DFT (r2SCAN) run on ScFeCo4 (space group F-43m) finished: theoretical density = 7.37 g/cc, cohesion energy = 4.74 eV per atom, DOS at the Fermi level = 0.929 per eV per atom
PBE+U run on monoclinic BiVO3 (space group No. 9) (remark: the magnetic order is undecided) finished: total magnetic moment per atom = 0.40 μB/atom
DFT-PBE run on trigonal RbVTe2 (space group No. 164) finished: V/N = 31.6 A^3/atom
r2SCAN+rVV10 with independent particles and HSE06's gap, at 589 nm run on CsPbBiBr6 (space group P21), gap: HSE06, wavelength: 589, thickness: 500 finished: refractive index at 589 nm (for photon energies below the direct gap) = 2.25, birefringence at 589 nm (if below the direct band gap) = 0.038
DFT-PBEsol run on tetragonal LiAgS (space group No. 138) finished: V/N = 18.3 A^3/atom
r2SCAN+rVV10 run on monoclinic Na3WCl6 (space group No. 14) finished: theoretical density = 3.45 g/cc, ΔE vs. competing phases = 65 meV atom⁻¹, cohesion energy = 3.63 eV per atom
r2SCAN+rVV10 run on rhombohedral ScAlCO (space group No. 166) finished: theoretical density = 3.59 g/cc, ΔE vs. competing phases = 15 meV atom⁻¹, cohesion energy = 6.58 eV per atom
DFT (r2SCAN) run on NaCuO2 (space group Cmcm) finished: formation enthalpy = -1.15 eV per atom